DFT results

V_O with NH added, near the amorphous Al2O3/amorphous InGaZnO4 interface, depth in a-InGaZnO4 = 1.5 Å, relative to interface 1
functional: DFT-HSE06
remark: one site in one model; a nearby site is lower; a lower state of another sort isn't counted; a lower structure may be missing; the passivant doesn't stay bonded at the defect; includes a wider rearrangement of the stack; an unsure charge correction; not checked against measurements
passivation reaction energy (exothermic negative), chemical potentials from N2 and H2 molecules, Fermi level at midgap of amorphous InGaZnO4: -1.36 eV
ΔE_rxn for passivation from NH3 releasing H2 (exothermic negative), at mid-gap EF of amorphous InGaZnO4: -0.25 eV

V_O with NH added, near the amorphous HfO2/amorphous In2O3 interface, depth in a-HfO2 = 2.0 Å, relative to interface 1
functional: DFT-HSE06
remark: one site in one model; a lower state of another sort isn't counted; a lower structure may be missing; the passivant doesn't stay bonded at the defect; the defect moves or rebonds away from this site; a nearby site is lower; not checked against measurements
passivation reaction energy (exothermic negative), chemical potentials from N2 and H2 molecules, Fermi level at midgap of amorphous In2O3: -0.99 eV
ΔE_rxn for passivation from NH3 releasing H2 (exothermic negative), at mid-gap EF of amorphous In2O3: 0.12 eV

V_O with NH added, near the amorphous SiO2/amorphous InGaZnO4 interface, depth in a-InGaZnO4 = 3.3 Å, relative to interface 1
functional: DFT-HSE06
remark: one site in one model; includes a wider rearrangement of the stack; a lower structure may be missing; the passivant doesn't stay bonded at the defect; an unsure charge correction; its depth differs with its charge; not checked against measurements
passivation reaction energy (exothermic negative), chemical potentials from N2 and H2 molecules, Fermi level at midgap of amorphous InGaZnO4: 0.98 eV
ΔE_rxn for passivation from NH3 releasing H2 (exothermic negative), at mid-gap EF of amorphous InGaZnO4: 2.10 eV

a Si dangling bond (backed by two C and one N) with added NH2 near the interface of nitrided SiO2 on 4H-SiC(11-20), 0.7 Å into the 4H-SiC from interface 1
functional: HISS
remark: one site in one model; the site was built around H, so may be tight; a lower structure may be missing; its depth differs with its charge; not checked against measurements
passivation reaction energy (negative if exothermic) exchanging atoms with N2 molecules and H2 molecules (Fermi level at mid-gap of 4H-SiC): -3.25 eV
reaction energy of passivation by NH3 with 1/2 H2 released (negative if exothermic), EF at mid-gap of 4H-SiC: -2.03 eV